trigonal RaMgAsH in P3m1, no. 156 / PET-MAD-S 1.6 (machine-learned potential) / C<sub>44</sub> 22.26 GPa / Voigt-Reuss-Hill Poisson ratio ν<sub>VRH</sub> 0.287 / polycrystalline longitudinal sound velocity 3.471 km/s / polycrystalline transverse sound velocity 1.896 km/s / Debye temperature from elastic wave velocities 216.7 K
trigonal Cd<sub>7</sub>ZnS<sub>6</sub>Se<sub>2</sub> in P3m1, no. 156 / SevenNet-0 (machine-learned potential) / C<sub>44</sub> 9.01 GPa / Voigt-Reuss-Hill Poisson ratio ν<sub>VRH</sub> 0.387 / polycrystalline longitudinal sound velocity 3.745 km/s / polycrystalline transverse sound velocity 1.610 km/s / Debye temperature from elastic wave velocities 181.9 K
trigonal Mg<sub>4</sub>Zn<sub>4</sub>Se<sub>7</sub>Te in P3m1, no. 156 / PET-OMat-S (machine-learned potential) / C<sub>44</sub> 15.55 GPa / Voigt-Reuss-Hill Poisson ratio ν<sub>VRH</sub> 0.324 / polycrystalline longitudinal sound velocity 4.176 km/s / polycrystalline transverse sound velocity 2.130 km/s / Debye temperature from elastic wave velocities 239.5 K
cubic Cs<sub>3</sub>SO<sub>4</sub>H in P-43m, no. 215 / DFT-PBEsol / C<sub>44</sub> 10.77 GPa / Voigt-Reuss-Hill Poisson ratio ν<sub>VRH</sub> 0.275 / polycrystalline longitudinal sound velocity 3.050 km/s / polycrystalline transverse sound velocity 1.700 km/s / Debye temperature from elastic wave velocities 197.8 K